Computed values

| compound | space group | method | result | measured |
|---|---|---|---|---|
| B$_4$AlSbAs$_4$ | Cm, monoclinic | PBE | ρ$_{calc}$ 4.928 g/cm^3; average distance from each atom to its closest neighbor 2.143 angstrom; unit-cell parameter a 18.74 angstrom; length of lattice vector b 3.577 angstrom; cell length c 5.135 angstrom; lattice angle β of the conventional cell 105.7 ° | - |
| Si$_4$GeC$_3$ | P3m1, trigonal | PBE | ρ$_{calc}$ 3.374 g/cm^3; average distance from each atom to its closest neighbor 1.959 angstrom; unit-cell parameter a 3.048 angstrom; cell length c 13.52 angstrom; mean C–neighbor distance (4 nearest neighbors) 1.882 angstrom; mean Ge–neighbor distance (4 nearest neighbors) 2.916 angstrom | - |
| Cd$_5$Mg | P-62m, hexagonal | PBEsol | ρ$_{calc}$ 7.859 g/cm^3; average distance from each atom to its closest neighbor 3.003 angstrom; unit-cell parameter a 5.204 angstrom; cell length c 5.282 angstrom; mean Cd–neighbor distance (12 nearest neighbors) 3.082 angstrom; mean Mg–neighbor distance (12 nearest neighbors) 3.084 angstrom | - |
| Al$_3$Ba$_3$Si$_2$Ge | R32, rhombohedral | r2SCAN | ρ$_{calc}$ 4.096 g/cm^3; average distance from each atom to its closest neighbor 2.854 angstrom; unit-cell parameter a 7.480 angstrom; cell length c 15.60 angstrom; mean Ge–neighbor distance (3 nearest neighbors) 2.517 angstrom; mean Si–neighbor distance (3 nearest neighbors) 2.482 angstrom | - |
| AlBP$_2$ | Pmc2$_1$, orthorhombic | PBEsol | ρ$_{calc}$ 2.637 g/cm^3; average distance from each atom to its closest neighbor 2.079 angstrom; unit-cell parameter a 3.456 angstrom; length of lattice vector b 6.241 angstrom; cell length c 5.824 angstrom; mean P–neighbor distance (2 nearest neighbors) 2.018 angstrom | - |
| In6Al4As8SbP | P1 | PBEsol | ρ$_{calc}$ 4.900 g/cm^3; average distance from each atom to its closest neighbor 2.521 angstrom; unit-cell parameter a 7.275 angstrom; length of lattice vector b 8.417 angstrom; cell length c 9.392 angstrom; mean Sb–neighbor distance (4 nearest neighbors) 2.680 angstrom | - |
| Ni4Si3Ge | Pm | PBE | ρ$_{calc}$ 6.450 g/cm^3; average distance from each atom to its closest neighbor 2.304 angstrom; unit-cell parameter a 5.256 angstrom; length of lattice vector b 3.365 angstrom; cell length c 5.701 angstrom; lattice angle β of the conventional cell 90.06 ° | - |
| PbTiSrBaO$_6$ | Cm, monoclinic | PBEsol | ρ$_{calc}$ 7.024 g/cm^3; average distance from each atom to its closest neighbor 2.110 angstrom; unit-cell parameter a 9.969 angstrom; length of lattice vector b 5.772 angstrom; cell length c 5.803 angstrom; lattice angle β of the conventional cell 125.4 ° | - |
| CsRbH2 | P4/mmm | PBEsol | ρ$_{calc}$ 3.193 g/cm^3; average distance from each atom to its closest neighbor 3.057 angstrom; mean Rb–neighbor distance (6 nearest neighbors) 3.060 angstrom; mean Cs–neighbor distance (6 nearest neighbors) 3.060 angstrom | - |
| HgCdCs$_2$Br$_6$ | Fm-3m, cubic | PBEsol | ρ$_{calc}$ 5.237 g/cm^3; average distance from each atom to its closest neighbor 2.973 angstrom; unit-cell parameter a 11.03 angstrom; mean Cd–neighbor distance (6 nearest neighbors) 2.735 angstrom; mean Hg–neighbor distance (6 nearest neighbors) 2.780 angstrom | - |
| Zn$_2$HgMgS$_4$ | Pm, monoclinic | r2SCAN | ρ$_{calc}$ 4.604 g/cm^3; average distance from each atom to its closest neighbor 2.372 angstrom; mean Hg–neighbor distance (4 nearest neighbors) 2.529 angstrom; mean Mg–neighbor distance (4 nearest neighbors) 2.426 angstrom | - |
| Al8P7Sb | Cm | PBE | ρ$_{calc}$ 2.631 g/cm^3; average distance from each atom to its closest neighbor 2.398 angstrom; unit-cell parameter a 26.82 angstrom; length of lattice vector b 3.947 angstrom; cell length c 6.836 angstrom; lattice angle β of the conventional cell 104.8 ° | - |
| Pb$_2$SnHfBa$_4$O$_{12}$ | I4/mmm, tetragonal | PBEsol | ρ$_{calc}$ 8.090 g/cm^3; average distance from each atom to its closest neighbor 2.257 angstrom; unit-cell parameter a 5.949 angstrom; cell length c 16.85 angstrom; mean Hf–neighbor distance (6 nearest neighbors) 2.082 angstrom; mean Sn–neighbor distance (6 nearest neighbors) 2.087 angstrom | - |
| A15 AuTa$_3$ | Pm-3n, cubic | PBEsol | ρ$_{calc}$ 17.71 g/cm^3; average distance from each atom to its closest neighbor 2.665 angstrom; unit-cell parameter a 5.176 angstrom; mean Ta–neighbor distance (14 nearest neighbors) 3.008 angstrom | a = 5.224 Å (A15) |
| Zn$_3$Pd$_3$NiLa$_2$Ge$_3$ | P3m1, trigonal | PBEsol | ρ$_{calc}$ 8.451 g/cm^3; average distance from each atom to its closest neighbor 2.658 angstrom; unit-cell parameter a 5.373 angstrom; cell length c 8.409 angstrom; mean Pd–neighbor distance (6 nearest neighbors) 2.631 angstrom; mean Ni–neighbor distance (6 nearest neighbors) 2.559 angstrom | - |
| ZrHfGe$_2$O$_8$ | P2, monoclinic | PBEsol | ρ$_{calc}$ 6.151 g/cm^3; average distance from each atom to its closest neighbor 1.914 angstrom; unit-cell parameter a 5.423 angstrom; length of lattice vector b 5.447 angstrom; cell length c 5.637 angstrom; lattice angle β of the conventional cell 118.3 ° | - |